Calculated properties

[r²SCAN] H diffusion within the Σ5 symmetric tilt grain boundary with (210) boundary plane and [001] tilt axis in fcc Rh (remark: this method missed its lab check): segregation energy from its most stable site in bulk Rh (negative if bound) = -0.46 eV